formula & space group & system & theory & magnetic moment [μB/atom] \\
\hline
Y$_{2}$MnS$_{4}$ & Cmc2$_{1}$ & spins antiparallel between neighbouring (001) planes & PBEsol & 0.0 \\
FeHfCa$_{2}$O$_{6}$ & #225 & - & WC & 0.2 \\